Computed values

## MgCl₂·2H₂O (space group C2/m, monoclinic)
r²SCAN+rVV10 results
elastic constant C46: 6.3 GPa

## Ba₅Cr₅O₁₄ (space group C2/m, monoclinic)
r²SCAN+U results
elastic constant C44: 42.8 GPa
elastic constant C55: 43.0 GPa
elastic constant C66: 57.9 GPa
elastic constant C15: 2.4 GPa
elastic constant C25: -0.8 GPa
elastic constant C35: 0.2 GPa

## Ba₆Ga₂O (space group P2₁/c, monoclinic)
r²SCAN results
elastic constant C46: -0.1 GPa

## alpha-Pb3V2O8 (space group C2)
r²SCAN results
elastic constant C11: 81.3 GPa
elastic constant C12: 21.0 GPa
elastic constant C13: 20.8 GPa
elastic constant C22: 52.2 GPa
elastic constant C23: 23.9 GPa
elastic constant C33: 88.6 GPa

## MgNi4CoO8 (space group P-1)
r²SCAN+U results
elastic constant C44: 74.9 GPa
elastic constant C55: 86.7 GPa
elastic constant C66: 86.7 GPa
elastic constant C14: 8.6 GPa
elastic constant C15: -0.4 GPa
elastic constant C16: -0.9 GPa

## C₁₃H₁₄AgClN₂O₄S₂ (space group P1̄, triclinic)
r²SCAN+rVV10 results
elastic constant C24: -3.6 GPa
elastic constant C25: -4.2 GPa
elastic constant C26: -4.3 GPa
elastic constant C34: 2.6 GPa
elastic constant C35: -8.7 GPa
elastic constant C36: -2.3 GPa

## BaHfSe3 (space group P-1)
r²SCAN+rVV10 results
elastic constant C44: 19.1 GPa
elastic constant C55: 23.0 GPa
elastic constant C66: 3.1 GPa
elastic constant C14: 2.0 GPa
elastic constant C15: -20.4 GPa
elastic constant C16: 0.2 GPa

## AgMgSc₃ (space group Cmcm, orthorhombic)
r²SCAN results
elastic constant C44: 57.3 GPa
elastic constant C55: 26.6 GPa
elastic constant C66: 54.7 GPa